Relaxed structures from a DFT study of these cases:
- H2 adsorbed on a full inhibitor layer of trimethoxy(phenyl)silane (bound by SiPh(OMe)3 → SiC9H13O3* + ½ H2; 1.3 per nm²) on bare Mo(110)
- the reaction C9H13O3Si* + H2 → SiPh(OMe)3 + H* at a full inhibitor layer of trimethoxy(phenyl)silane (bound by SiPh(OMe)3 → SiC9H13O3* + ½ H2; 1.3 per nm²) on bare Mo(110)

They can include metastable forms and reference structures, such as a clean host or a free molecule. Learned potentials proposed many of the starting structures, and made any amorphous part.

A slab (C18H28Mo88O6Si2), relaxed in r2SCAN+rVV10 with the first 44 atoms held:
142
Lattice="12.9631 0 0 -6.1003 11.8623 0 0 0 27.5" pbc="T T F"
Mo 6.482 0 6
Mo 9.15 0.539 6
Mo 11.819 1.078 6
Mo 1.525 1.618 6
Mo 4.194 2.157 6
Mo 6.863 2.696 6
Mo 9.532 3.235 6
Mo -0.762 3.774 6
Mo 1.906 4.314 6
Mo 4.575 4.853 6
Mo 7.244 5.392 6
Mo -3.05 5.931 6
Mo -0.381 6.47 6
Mo 2.288 7.01 6
Mo 4.957 7.549 6
Mo 7.625 8.088 6
Mo -2.669 8.627 6
Mo 0 9.166 6
Mo 2.669 9.706 6
Mo 5.338 10.245 6
Mo -4.957 10.784 6
Mo -2.288 11.323 6
Mo 0 0 8.223
Mo 2.669 0.539 8.223
Mo 5.338 1.078 8.223
Mo 8.007 1.618 8.223
Mo 10.676 2.157 8.223
Mo 0.381 2.696 8.223
Mo 3.05 3.235 8.223
Mo 5.719 3.774 8.223
Mo 8.388 4.314 8.223
Mo -1.906 4.853 8.223
Mo 0.763 5.392 8.223
Mo 3.431 5.931 8.223
Mo 6.1 6.47 8.223
Mo 8.769 7.01 8.223
Mo -1.525 7.549 8.223
Mo 1.144 8.088 8.223
Mo 3.813 8.627 8.223
Mo 6.482 9.166 8.223
Mo -3.813 9.706 8.223
Mo -1.144 10.245 8.223
Mo 1.525 10.784 8.223
Mo 4.194 11.323 8.223
Mo 11.805 1.071 10.443
Mo 1.536 1.61 10.446
Mo -0.769 3.778 10.436
Mo 1.911 4.331 10.44
Mo 9.915 5.923 10.435
Mo 2.292 6.992 10.445
Mo 7.623 8.08 10.434
Mo -0.004 9.174 10.437
Mo 5.334 10.261 10.449
Mo -2.288 11.33 10.435
Mo 6.473 0.009 10.462
Mo 9.133 0.532 10.494
Mo 4.216 2.166 10.467
Mo 6.864 2.7 10.453
Mo 9.511 3.232 10.48
Mo 4.591 4.861 10.494
Mo 7.259 5.386 10.472
Mo -0.386 6.479 10.461
Mo 4.952 7.561 10.459
Mo -2.673 8.627 10.475
Mo 2.676 9.692 10.464
Mo -4.957 10.776 10.457
Mo 0.002 0.051 12.632
Mo 2.631 0.558 12.617
Mo 5.348 1.094 12.567
Mo 10.747 2.169 12.602
Mo 0.375 2.699 12.576
Mo 2.988 3.206 12.63
Mo 8.396 4.318 12.568
Mo -1.866 4.847 12.594
Mo 0.771 5.321 12.607
Mo -1.528 7.482 12.592
Mo 3.812 8.626 12.553
Mo -3.805 9.721 12.597
Mo 8.017 1.641 12.692
Mo 5.723 3.778 12.688
Mo 3.4 5.908 12.66
Mo 6.088 6.447 12.714
Mo 8.768 7.034 12.706
Mo 1.126 8.086 12.654
Mo 6.471 9.143 12.651
Mo -1.138 10.232 12.67
Mo 1.528 10.81 12.699
Mo 4.233 11.349 12.671
H 3.727 1.704 13.713
H -4.555 11.353 13.744
C 11.247 0.555 14.434
C 2.44 4.87 14.426
C -0.473 8.48 14.624
C 5.782 8.033 14.731
C 8.165 8.685 14.665
C 1.881 9.219 14.707
H 10.971 1.568 14.803
H 2.686 3.872 14.839
C 7.573 6.294 14.787
C 0.926 8.152 14.833
C 6.771 9.068 14.835
C -0.938 9.845 14.842
C 0.037 10.895 14.787
H 12.214 0.326 14.912
H 1.458 5.132 14.869
O 3.423 5.862 14.91
C 6.144 6.615 14.881
C 8.577 7.313 14.888
H -1.18 7.682 14.903
C 1.473 10.622 14.869
O 4.173 11.421 14.92
O 8.308 1.518 15.025
O 5.38 3.88 15.036
H 2.899 8.985 15.022
H -4.068 9.449 14.958
H 5.811 0.011 15.129
H 7.866 5.298 15.108
H 4.776 8.299 15.056
H 1.213 7.229 15.319
H 6.521 10 15.327
H -3.454 7.096 15.394
H -1.87 10.021 15.366
H 5.906 1.973 15.533
Si 4.937 5.418 15.471
Si 2.65 11.845 15.469
H 9.471 3.135 15.616
H 7.713 3.379 15.621
H 4.211 2.376 15.885
C 5.238 2.742 15.914
C 8.509 2.678 15.86
H 8.466 2.388 16.909
H 5.512 3.026 16.929
O 8.898 0.109 17.098
O 4.767 5.29 17.098
H 3.46 6.837 17.584
H 4.098 10.423 17.603
H 2.362 10.036 17.734
H 5.192 7.22 17.752
C 4.437 6.436 17.872
C 3.114 10.821 17.874
H 4.401 6.138 18.92
H 3.128 11.114 18.923

A slab (C18H28Mo88O6Si2), relaxed in r2SCAN+rVV10 with the first 44 atoms held:
142
Lattice="12.9631 0 0 -6.1003 11.8623 0 0 0 27.5" pbc="T T F"
Mo 6.482 0 6
Mo 9.15 0.539 6
Mo 11.819 1.078 6
Mo 1.525 1.618 6
Mo 4.194 2.157 6
Mo 6.863 2.696 6
Mo 9.532 3.235 6
Mo -0.762 3.774 6
Mo 1.906 4.314 6
Mo 4.575 4.853 6
Mo 7.244 5.392 6
Mo -3.05 5.931 6
Mo -0.381 6.47 6
Mo 2.288 7.01 6
Mo 4.957 7.549 6
Mo 7.625 8.088 6
Mo -2.669 8.627 6
Mo 0 9.166 6
Mo 2.669 9.706 6
Mo 5.338 10.245 6
Mo -4.957 10.784 6
Mo -2.288 11.323 6
Mo 0 0 8.223
Mo 2.669 0.539 8.223
Mo 5.338 1.078 8.223
Mo 8.007 1.618 8.223
Mo 10.676 2.157 8.223
Mo 0.381 2.696 8.223
Mo 3.05 3.235 8.223
Mo 5.719 3.774 8.223
Mo 8.388 4.314 8.223
Mo -1.906 4.853 8.223
Mo 0.763 5.392 8.223
Mo 3.431 5.931 8.223
Mo 6.1 6.47 8.223
Mo 8.769 7.01 8.223
Mo -1.525 7.549 8.223
Mo 1.144 8.088 8.223
Mo 3.813 8.627 8.223
Mo 6.482 9.166 8.223
Mo -3.813 9.706 8.223
Mo -1.144 10.245 8.223
Mo 1.525 10.784 8.223
Mo 4.194 11.323 8.223
Mo 1.544 1.606 10.438
Mo -0.781 3.786 10.437
Mo -3.043 5.92 10.436
Mo 2.296 6.996 10.441
Mo 7.629 8.078 10.436
Mo -0.004 9.176 10.436
Mo 5.33 10.259 10.441
Mo -2.295 11.334 10.436
Mo 6.469 0.009 10.469
Mo 9.133 0.529 10.487
Mo 11.821 1.077 10.463
Mo 4.217 2.164 10.475
Mo 6.863 2.696 10.455
Mo 9.509 3.228 10.475
Mo 1.905 4.315 10.463
Mo 4.592 4.863 10.488
Mo 7.257 5.383 10.469
Mo -0.383 6.479 10.463
Mo 4.953 7.564 10.46
Mo -2.669 8.627 10.48
Mo 2.673 9.69 10.46
Mo -4.955 10.775 10.463
Mo 0.003 0.038 12.593
Mo 2.637 0.544 12.596
Mo 5.336 1.077 12.56
Mo 10.716 2.171 12.591
Mo 3.012 3.221 12.592
Mo 8.39 4.315 12.56
Mo -1.874 4.846 12.597
Mo 0.76 5.353 12.592
Mo -1.529 7.496 12.592
Mo 3.813 8.627 12.551
Mo -3.808 9.758 12.592
Mo 8.023 1.641 12.691
Mo 0.382 2.695 12.683
Mo 5.704 3.751 12.692
Mo 3.395 5.912 12.658
Mo 6.091 6.446 12.707
Mo 8.769 7.017 12.686
Mo 1.132 8.094 12.66
Mo 6.494 9.16 12.66
Mo -1.144 10.237 12.687
Mo 1.535 10.808 12.707
Mo 4.23 11.342 12.658
C 11.259 0.533 14.414
C 2.468 4.859 14.415
H 0.728 2.444 14.529
H 0.041 2.959 14.528
C -0.476 8.491 14.626
C 8.101 8.763 14.626
C 5.746 8.035 14.72
C 1.88 9.219 14.72
H 10.999 1.546 14.795
H 2.728 3.847 14.796
C 7.582 6.348 14.791
C 0.922 8.156 14.84
C 6.704 9.098 14.84
C 0.044 10.906 14.791
H 12.242 0.292 14.864
H 1.485 5.101 14.865
O 3.437 5.842 14.919
C 6.146 6.628 14.876
C 8.56 7.397 14.854
H -1.186 7.695 14.903
H -4.151 9.559 14.902
C -0.934 9.857 14.854
C 1.481 10.626 14.875
O 4.19 11.413 14.918
O 8.323 1.519 15.024
O 5.403 3.873 15.024
H 4.73 8.272 15.035
H 2.896 8.981 15.034
H 5.822 0.024 15.132
H 7.905 5.367 15.132
H 1.202 7.23 15.326
H 6.423 10.024 15.327
H -3.476 7.222 15.386
H -1.861 10.032 15.387
Si 4.96 5.409 15.466
Si 2.667 11.845 15.466
H 5.997 2.007 15.613
H 4.24 2.255 15.609
H 9.489 3.135 15.612
H 7.732 3.386 15.611
C 5.202 2.709 15.856
C 8.525 2.682 15.855
H 8.479 2.396 16.905
H 5.245 2.996 16.905
O 8.923 0.114 17.094
O 4.805 5.277 17.095
H 3.509 6.826 17.602
H 4.118 10.425 17.599
H 5.245 7.205 17.746
H 2.381 10.048 17.745
C 4.489 6.423 17.876
C 3.137 10.83 17.874
H 4.467 6.123 18.923
H 3.161 11.13 18.921

A slab (C18H26Mo88O6Si2), relaxed in r2SCAN+rVV10 with the first 44 atoms held:
140
Lattice="12.9631 0 0 -6.1003 11.8623 0 0 0 27.5" pbc="T T F"
Mo 6.482 0 6
Mo 9.15 0.539 6
Mo 11.819 1.078 6
Mo 1.525 1.618 6
Mo 4.194 2.157 6
Mo 6.863 2.696 6
Mo 9.532 3.235 6
Mo -0.762 3.774 6
Mo 1.906 4.314 6
Mo 4.575 4.853 6
Mo 7.244 5.392 6
Mo -3.05 5.931 6
Mo -0.381 6.47 6
Mo 2.288 7.01 6
Mo 4.957 7.549 6
Mo 7.625 8.088 6
Mo -2.669 8.627 6
Mo 0 9.166 6
Mo 2.669 9.706 6
Mo 5.338 10.245 6
Mo -4.957 10.784 6
Mo -2.288 11.323 6
Mo 0 0 8.223
Mo 2.669 0.539 8.223
Mo 5.338 1.078 8.223
Mo 8.007 1.618 8.223
Mo 10.676 2.157 8.223
Mo 0.381 2.696 8.223
Mo 3.05 3.235 8.223
Mo 5.719 3.774 8.223
Mo 8.388 4.314 8.223
Mo -1.906 4.853 8.223
Mo 0.763 5.392 8.223
Mo 3.431 5.931 8.223
Mo 6.1 6.47 8.223
Mo 8.769 7.01 8.223
Mo -1.525 7.549 8.223
Mo 1.144 8.088 8.223
Mo 3.813 8.627 8.223
Mo 6.482 9.166 8.223
Mo -3.813 9.706 8.223
Mo -1.144 10.245 8.223
Mo 1.525 10.784 8.223
Mo 4.194 11.323 8.223
Mo 1.536 1.612 10.439
Mo -0.773 3.78 10.439
Mo 9.914 5.925 10.429
Mo 2.293 6.994 10.444
Mo 7.627 8.081 10.437
Mo -0.002 9.173 10.437
Mo 5.332 10.26 10.444
Mo -2.288 11.329 10.429
Mo 6.468 0.008 10.467
Mo 9.133 0.533 10.491
Mo 11.816 1.07 10.455
Mo 4.213 2.162 10.476
Mo 6.863 2.696 10.455
Mo 9.513 3.23 10.475
Mo 1.91 4.321 10.455
Mo 4.593 4.859 10.491
Mo 7.257 5.384 10.467
Mo -0.384 6.476 10.464
Mo 4.953 7.563 10.46
Mo -2.669 8.627 10.476
Mo 2.673 9.691 10.46
Mo -4.955 10.777 10.464
Mo 0.007 0.066 12.609
Mo 2.63 0.549 12.597
Mo 5.33 1.076 12.561
Mo 10.739 2.183 12.604
Mo 0.382 2.696 12.588
Mo 2.986 3.209 12.604
Mo 8.396 4.316 12.562
Mo -1.868 4.842 12.597
Mo 0.755 5.326 12.609
Mo -1.529 7.491 12.592
Mo 3.813 8.627 12.553
Mo -3.81 9.764 12.592
Mo 8.019 1.639 12.688
Mo 5.706 3.753 12.688
Mo 3.398 5.91 12.655
Mo 6.091 6.447 12.704
Mo 8.766 7.018 12.68
Mo 1.133 8.09 12.659
Mo 6.493 9.164 12.66
Mo -1.141 10.235 12.681
Mo 1.535 10.806 12.705
Mo 4.227 11.344 12.655
C 11.268 0.552 14.405
C 2.458 4.84 14.406
C -0.47 8.485 14.631
C 8.095 8.77 14.631
C 5.741 8.036 14.717
C 1.884 9.22 14.715
H 11.01 1.564 14.792
H 2.716 3.829 14.793
C 7.579 6.352 14.787
C 8.555 7.404 14.849
C 0.928 8.155 14.84
C 6.697 9.1 14.841
C -0.931 9.851 14.849
C 0.046 10.902 14.788
H 12.247 0.312 14.865
H 1.479 5.081 14.865
O 3.433 5.829 14.911
C 6.142 6.629 14.873
H -1.178 7.689 14.91
H -4.16 9.566 14.91
C 1.483 10.626 14.873
O 4.193 11.426 14.912
O 8.318 1.521 15.018
O 5.408 3.871 15.018
H 4.724 8.271 15.03
H 2.901 8.984 15.029
H 5.821 0.02 15.128
H 7.905 5.373 15.127
H 1.214 7.228 15.322
H 6.411 10.028 15.321
H -3.479 7.226 15.377
H -1.861 10.028 15.376
Si 4.957 5.405 15.46
Si 2.669 11.849 15.46
H 6 2.005 15.61
H 4.242 2.252 15.597
H 9.487 3.138 15.599
H 7.729 3.389 15.606
C 5.203 2.707 15.848
C 8.523 2.686 15.847
H 8.482 2.4 16.897
H 5.24 2.993 16.898
O 8.922 0.118 17.088
O 4.803 5.275 17.089
H 3.496 6.815 17.595
H 4.129 10.439 17.594
H 5.229 7.208 17.736
H 2.395 10.05 17.74
C 4.48 6.42 17.868
C 3.146 10.836 17.869
H 4.462 6.121 18.916
H 3.168 11.136 18.916

A slab (C9H14Mo88O3Si), relaxed in r2SCAN+rVV10 with the first 44 atoms held:
115
Lattice="12.9631 0 0 -6.1003 11.8623 0 0 0 27.5" pbc="T T F"
Mo 6.482 0 6
Mo 9.15 0.539 6
Mo 11.819 1.078 6
Mo 1.525 1.618 6
Mo 4.194 2.157 6
Mo 6.863 2.696 6
Mo 9.532 3.235 6
Mo -0.762 3.774 6
Mo 1.906 4.314 6
Mo 4.575 4.853 6
Mo 7.244 5.392 6
Mo -3.05 5.931 6
Mo -0.381 6.47 6
Mo 2.288 7.01 6
Mo 4.957 7.549 6
Mo 7.625 8.088 6
Mo -2.669 8.627 6
Mo 0 9.166 6
Mo 2.669 9.706 6
Mo 5.338 10.245 6
Mo -4.957 10.784 6
Mo -2.288 11.323 6
Mo 0 0 8.223
Mo 2.669 0.539 8.223
Mo 5.338 1.078 8.223
Mo 8.007 1.618 8.223
Mo 10.676 2.157 8.223
Mo 0.381 2.696 8.223
Mo 3.05 3.235 8.223
Mo 5.719 3.774 8.223
Mo 8.388 4.314 8.223
Mo -1.906 4.853 8.223
Mo 0.763 5.392 8.223
Mo 3.431 5.931 8.223
Mo 6.1 6.47 8.223
Mo 8.769 7.01 8.223
Mo -1.525 7.549 8.223
Mo 1.144 8.088 8.223
Mo 3.813 8.627 8.223
Mo 6.482 9.166 8.223
Mo -3.813 9.706 8.223
Mo -1.144 10.245 8.223
Mo 1.525 10.784 8.223
Mo 4.194 11.323 8.223
Mo 6.863 2.701 10.449
Mo -3.048 5.929 10.447
Mo 2.294 7.004 10.445
Mo 0.004 9.171 10.442
Mo 2.674 9.699 10.45
Mo -2.29 11.33 10.446
Mo 6.472 0.008 10.465
Mo 9.14 0.528 10.486
Mo 11.818 1.074 10.456
Mo 1.531 1.618 10.461
Mo 4.204 2.159 10.473
Mo 9.523 3.232 10.45
Mo -0.766 3.781 10.45
Mo 1.915 4.318 10.452
Mo 4.577 4.855 10.468
Mo 7.246 5.394 10.462
Mo -0.375 6.48 10.466
Mo 4.953 7.554 10.466
Mo 7.626 8.089 10.459
Mo -2.661 8.638 10.47
Mo 5.345 10.254 10.459
Mo -4.947 10.78 10.467
Mo 0.011 0.028 12.629
Mo 2.648 0.54 12.587
Mo 5.35 1.1 12.583
Mo 10.758 2.179 12.597
Mo 0.423 2.725 12.588
Mo 3.055 3.239 12.598
Mo 5.701 3.799 12.598
Mo 8.398 4.331 12.57
Mo -1.901 4.835 12.614
Mo 0.781 5.391 12.606
Mo 3.426 5.926 12.593
Mo 6.102 6.468 12.598
Mo 8.767 7.006 12.601
Mo -1.569 7.539 12.631
Mo 3.837 8.63 12.573
Mo 6.48 9.142 12.591
Mo -3.842 9.709 12.584
Mo 8.014 1.67 12.672
Mo 1.167 8.126 12.663
Mo -1.139 10.232 12.695
Mo 1.54 10.814 12.7
Mo 4.228 11.345 12.672
H -0.814 5.94 13.715
C 11.246 0.598 14.419
C -0.589 8.662 14.671
H 11.002 1.631 14.769
C 0.802 8.272 14.844
C 1.804 9.295 14.761
C 0.017 11.05 14.752
H 12.202 0.337 14.907
O 8.264 1.598 14.94
C -0.99 10.036 14.879
C 1.445 10.716 14.865
O 4.137 11.516 14.911
H -1.336 7.909 14.963
H 5.832 0.199 15.057
H 2.812 9.025 15.083
H 1.039 7.326 15.318
H -1.941 10.268 15.343
H 8.75 3.546 15.419
Si 8.719 0.09 15.46
H 7.042 3.093 15.665
C 8.075 2.765 15.779
H 8.297 2.509 16.812
O 8.845 0.274 17.075
H 3.983 10.577 17.687
H 2.234 10.26 17.822
C 3.012 11.022 17.923
H 3.026 11.38 18.951

A molecule (C9H14O3Si), relaxed in r2SCAN+rVV10:
27
C9H14O3Si
Si -0.825 -0.411 0.283
C 1.894 0.199 -0.154
C 2.975 0.757 -0.826
C 2.76 1.528 -1.962
C 1.466 1.737 -2.423
C 0.388 1.174 -1.752
C 0.582 0.394 -0.606
H 2.073 -0.393 0.739
H 3.983 0.595 -0.462
H 3.601 1.967 -2.486
H 1.297 2.342 -3.307
H -0.62 1.345 -2.114
C -0.326 0.784 2.633
O -0.548 -0.409 1.896
H 0.537 1.336 2.246
H -1.202 1.438 2.596
H -0.134 0.51 3.67
C -3.474 -0.042 0.24
O -2.174 0.395 -0.136
H -3.725 -0.98 -0.259
H -4.186 0.727 -0.06
C -0.116 -2.999 0.202
O -1.049 -1.976 -0.11
H -0.542 -3.951 -0.114
H 0.828 -2.844 -0.33
H 0.082 -3.036 1.276
H -3.545 -0.188 1.322
